Computed values

hexagonal ScCo6Ge6 (#189) was studied in r2SCAN (remark: metallic, and in good metals electrons carry most of the heat), where its ratio of bulk to shear moduli (K/G) equals 1.60, its vl equals 6.17 km s⁻¹, its transverse elastic wave velocity vt equals 3.60 km s⁻¹, its Debye velocity equals 4.00 km s⁻¹, its θ_Debye equals 508 K and its minimum lattice thermal conductivity equals 1.4 W/mK.

triclinic C11H10F2O2 (#2) was studied in r2SCAN+rVV10, where its ratio of bulk to shear moduli (K/G) equals 2.70, its vl equals 3.44 km s⁻¹, its transverse elastic wave velocity vt equals 1.71 km s⁻¹, its Debye velocity equals 1.92 km s⁻¹, its θ_Debye equals 272 K and its minimum lattice thermal conductivity equals 0.87 W/mK.

Within r2SCAN, orthorhombic SrIrSi2 (#63) (remark: metallic, and in good metals electrons carry most of the heat) is found to have a ratio of bulk to shear moduli (K/G) of 2.46, a vl of 4.80 km s⁻¹, a transverse elastic wave velocity vt of 2.47 km s⁻¹, a Debye velocity of 2.76 km s⁻¹, a θ_Debye of 305 K and a minimum lattice thermal conductivity of 0.74 W/mK.

tetragonal Ti5In2Sn (#139) was studied in r2SCAN (remark: metallic, and in good metals electrons carry most of the heat), where its ratio of bulk to shear moduli (K/G) equals 1.69, its vl equals 5.37 km s⁻¹, its transverse elastic wave velocity vt equals 3.09 km s⁻¹, its Debye velocity equals 3.43 km s⁻¹, its θ_Debye equals 385 K and its minimum lattice thermal conductivity equals 0.91 W/mK.

Within r2SCAN, orthorhombic BaNi2P3 (#63) (remark: metallic, and in good metals electrons carry most of the heat) is found to have a ratio of bulk to shear moduli (K/G) of 1.83, a vl of 4.59 km s⁻¹, a transverse elastic wave velocity vt of 2.58 km s⁻¹, a Debye velocity of 2.87 km s⁻¹, a θ_Debye of 319 K and a minimum lattice thermal conductivity of 0.75 W/mK.

Within r2SCAN, monoclinic Ta2Rh3Pt4 (#12) (remark: metallic, and in good metals electrons carry most of the heat) is found to have a ratio of bulk to shear moduli (K/G) of 2.39, a vl of 4.96 km s⁻¹, a transverse elastic wave velocity vt of 2.57 km s⁻¹, a Debye velocity of 2.88 km s⁻¹, a θ_Debye of 347 K and a minimum lattice thermal conductivity of 0.92 W/mK.

Within r2SCAN, rhombohedral CoNiCu2 (#160) (remark: metallic, and in good metals electrons carry most of the heat) is found to have a ratio of bulk to shear moduli (K/G) of 2.52, a vl of 5.58 km s⁻¹, a transverse elastic wave velocity vt of 2.84 km s⁻¹, a Debye velocity of 3.18 km s⁻¹, a θ_Debye of 425 K and a minimum lattice thermal conductivity of 1.3 W/mK.

LaZn2Al4 (Cmmm) was studied in r2SCAN (remark: metallic, and in good metals electrons carry most of the heat), where its ratio of bulk to shear moduli (K/G) equals 2.00, its vl equals 5.30 km s⁻¹, its transverse elastic wave velocity vt equals 2.90 km s⁻¹, its Debye velocity equals 3.24 km s⁻¹, its θ_Debye equals 363 K and its minimum lattice thermal conductivity equals 0.88 W/mK.

Within r2SCAN, monoclinic ScTaO4 (#15) is found to have a ratio of bulk to shear moduli (K/G) of 2.49, a vl of 6.03 km s⁻¹, a transverse elastic wave velocity vt of 3.08 km s⁻¹, a Debye velocity of 3.45 km s⁻¹, a θ_Debye of 462 K and a minimum lattice thermal conductivity of 1.4 W/mK.

Within r2SCAN, trigonal Nb10Ga6N (#162) (remark: metallic, and in good metals electrons carry most of the heat) is found to have a ratio of bulk to shear moduli (K/G) of 1.66, a vl of 6.32 km s⁻¹, a transverse elastic wave velocity vt of 3.65 km s⁻¹, a Debye velocity of 4.05 km s⁻¹, a θ_Debye of 479 K and a minimum lattice thermal conductivity of 1.2 W/mK.

Within r2SCAN, rhombohedral LaZr2Ni9 (#166) (remark: metallic, and in good metals electrons carry most of the heat) is found to have a ratio of bulk to shear moduli (K/G) of 2.57, a vl of 5.43 km s⁻¹, a transverse elastic wave velocity vt of 2.75 km s⁻¹, a Debye velocity of 3.08 km s⁻¹, a θ_Debye of 383 K and a minimum lattice thermal conductivity of 1.1 W/mK.

orthorhombic La2CoS (#63) was studied in r2SCAN+rVV10 (remark: metallic, and in good metals electrons carry most of the heat), where its ratio of bulk to shear moduli (K/G) equals 1.96, its vl equals 4.12 km s⁻¹, its transverse elastic wave velocity vt equals 2.27 km s⁻¹, its Debye velocity equals 2.53 km s⁻¹, its θ_Debye equals 256 K and its minimum lattice thermal conductivity equals 0.56 W/mK.

triclinic C34H20F4O2 (#2) was studied in r2SCAN+rVV10, where its ratio of bulk to shear moduli (K/G) equals 2.66, its vl equals 3.69 km s⁻¹, its transverse elastic wave velocity vt equals 1.85 km s⁻¹, its Debye velocity equals 2.07 km s⁻¹, its θ_Debye equals 290 K and its minimum lattice thermal conductivity equals 0.91 W/mK.

tetragonal SrV4O9 (#85) was studied in r2SCAN+U, where its ratio of bulk to shear moduli (K/G) equals 1.38, its vl equals 5.26 km s⁻¹, its transverse elastic wave velocity vt equals 3.19 km s⁻¹, its Debye velocity equals 3.52 km s⁻¹, its θ_Debye equals 443 K and its minimum lattice thermal conductivity equals 1.2 W/mK.

Within r2SCAN, Mg2MoB6 (P6/mmm) (remark: metallic, and in good metals electrons carry most of the heat) is found to have a ratio of bulk to shear moduli (K/G) of 1.07, a vl of 10.2 km s⁻¹, a transverse elastic wave velocity vt of 6.60 km s⁻¹, a Debye velocity of 7.25 km s⁻¹, a θ_Debye of 1036 K and a minimum lattice thermal conductivity of 3.0 W/mK.

Within r2SCAN, monoclinic BaNi3As2 (#12) (remark: metallic, and in good metals electrons carry most of the heat) is found to have a ratio of bulk to shear moduli (K/G) of 2.93, a vl of 3.89 km s⁻¹, a transverse elastic wave velocity vt of 1.88 km s⁻¹, a Debye velocity of 2.12 km s⁻¹, a θ_Debye of 240 K and a minimum lattice thermal conductivity of 0.62 W/mK.

Within r2SCAN, rhombohedral NiIr3B3 (#148) (remark: metallic, and in good metals electrons carry most of the heat) is found to have a ratio of bulk to shear moduli (K/G) of 3.35, a vl of 4.99 km s⁻¹, a transverse elastic wave velocity vt of 2.30 km s⁻¹, a Debye velocity of 2.60 km s⁻¹, a θ_Debye of 348 K and a minimum lattice thermal conductivity of 1.1 W/mK.

rhombohedral MoTeS (#160) was studied in r2SCAN+rVV10, where its ratio of bulk to shear moduli (K/G) equals 1.40, its vl equals 3.88 km s⁻¹, its transverse elastic wave velocity vt equals 2.35 km s⁻¹, its Debye velocity equals 2.59 km s⁻¹, its θ_Debye equals 279 K and its minimum lattice thermal conductivity equals 0.62 W/mK.

Within r2SCAN, tetragonal Fe2NiB (#82) (remark: metallic, and in good metals electrons carry most of the heat) is found to have a ratio of bulk to shear moduli (K/G) of 2.27, a vl of 6.64 km s⁻¹, a transverse elastic wave velocity vt of 3.50 km s⁻¹, a Debye velocity of 3.91 km s⁻¹, a θ_Debye of 547 K and a minimum lattice thermal conductivity of 1.7 W/mK.

orthorhombic Sc4AgS2 (#63) was studied in r2SCAN (remark: metallic, and in good metals electrons carry most of the heat), where its ratio of bulk to shear moduli (K/G) equals 1.94, its vl equals 6.02 km s⁻¹, its transverse elastic wave velocity vt equals 3.33 km s⁻¹, its Debye velocity equals 3.71 km s⁻¹, its θ_Debye equals 408 K and its minimum lattice thermal conductivity equals 0.96 W/mK.

Within r2SCAN, monoclinic CoSnS (#14) is found to have a ratio of bulk to shear moduli (K/G) of 1.42, a vl of 5.73 km s⁻¹, a transverse elastic wave velocity vt of 3.46 km s⁻¹, a Debye velocity of 3.82 km s⁻¹, a θ_Debye of 447 K and a minimum lattice thermal conductivity of 1.1 W/mK.

triclinic TiNbSbO6 (#2) was studied in r2SCAN, where its ratio of bulk to shear moduli (K/G) equals 1.82, its vl equals 6.07 km s⁻¹, its transverse elastic wave velocity vt equals 3.42 km s⁻¹, its Debye velocity equals 3.80 km s⁻¹, its θ_Debye equals 490 K and its minimum lattice thermal conductivity equals 1.3 W/mK.

tetragonal Ti3Rh2Pd (#123) was studied in r2SCAN (remark: metallic, and in good metals electrons carry most of the heat), where its ratio of bulk to shear moduli (K/G) equals 2.92, its vl equals 5.61 km s⁻¹, its transverse elastic wave velocity vt equals 2.72 km s⁻¹, its Debye velocity equals 3.05 km s⁻¹, its θ_Debye equals 368 K and its minimum lattice thermal conductivity equals 1.0 W/mK.

monoclinic YAuZn11 (#12) was studied in r2SCAN (remark: metallic, and in good metals electrons carry most of the heat), where its ratio of bulk to shear moduli (K/G) equals 1.89, its vl equals 4.53 km s⁻¹, its transverse elastic wave velocity vt equals 2.52 km s⁻¹, its Debye velocity equals 2.81 km s⁻¹, its θ_Debye equals 336 K and its minimum lattice thermal conductivity equals 0.86 W/mK.

Within r2SCAN, Nd2TeO6 (P212121) is found to have a ratio of bulk to shear moduli (K/G) of 2.25, a vl of 5.60 km s⁻¹, a transverse elastic wave velocity vt of 2.96 km s⁻¹, a Debye velocity of 3.31 km s⁻¹, a θ_Debye of 404 K and a minimum lattice thermal conductivity of 1.1 W/mK.

BaFe(SO4)2 (P-1) was studied in r2SCAN+U, where its ratio of bulk to shear moduli (K/G) equals 1.41, its vl equals 4.55 km s⁻¹, its transverse elastic wave velocity vt equals 2.74 km s⁻¹, its Debye velocity equals 3.03 km s⁻¹, its θ_Debye equals 378 K and its minimum lattice thermal conductivity equals 0.98 W/mK.

Within r2SCAN, tetragonal WFe5Si4 (#123) (remark: metallic, and in good metals electrons carry most of the heat) is found to have a ratio of bulk to shear moduli (K/G) of 1.61, a vl of 7.06 km s⁻¹, a transverse elastic wave velocity vt of 4.12 km s⁻¹, a Debye velocity of 4.57 km s⁻¹, a θ_Debye of 616 K and a minimum lattice thermal conductivity of 1.7 W/mK.

Within r2SCAN, hexagonal SrMgSn (#189) (remark: metallic, and in good metals electrons carry most of the heat) is found to have a ratio of bulk to shear moduli (K/G) of 1.23, a vl of 4.37 km s⁻¹, a transverse elastic wave velocity vt of 2.73 km s⁻¹, a Debye velocity of 3.01 km s⁻¹, a θ_Debye of 289 K and a minimum lattice thermal conductivity of 0.57 W/mK.

Cs2WBr6 (Fm-3m) was studied in r2SCAN+U+rVV10, where its ratio of bulk to shear moduli (K/G) equals 2.22, its vl equals 2.22 km s⁻¹, its transverse elastic wave velocity vt equals 1.18 km s⁻¹, its Debye velocity equals 1.31 km s⁻¹, its θ_Debye equals 121 K and its minimum lattice thermal conductivity equals 0.24 W/mK.

rhombohedral Zr5S8 (#166) was studied in r2SCAN (remark: metallic, and in good metals electrons carry most of the heat), where its ratio of bulk to shear moduli (K/G) equals 1.57, its vl equals 5.70 km s⁻¹, its transverse elastic wave velocity vt equals 3.34 km s⁻¹, its Debye velocity equals 3.71 km s⁻¹, its θ_Debye equals 399 K and its minimum lattice thermal conductivity equals 0.90 W/mK.

Within r2SCAN+rVV10, monoclinic Ag2SnSbTe4 (#10) (remark: metallic, and in good metals electrons carry most of the heat) is found to have a ratio of bulk to shear moduli (K/G) of 2.38, a vl of 3.54 km s⁻¹, a transverse elastic wave velocity vt of 1.84 km s⁻¹, a Debye velocity of 2.06 km s⁻¹, a θ_Debye of 203 K and a minimum lattice thermal conductivity of 0.44 W/mK.

Within r2SCAN, SrCaZn2Si2 (P-3m1) (remark: metallic, and in good metals electrons carry most of the heat) is found to have a ratio of bulk to shear moduli (K/G) of 1.25, a vl of 5.53 km s⁻¹, a transverse elastic wave velocity vt of 3.45 km s⁻¹, a Debye velocity of 3.80 km s⁻¹, a θ_Debye of 401 K and a minimum lattice thermal conductivity of 0.87 W/mK.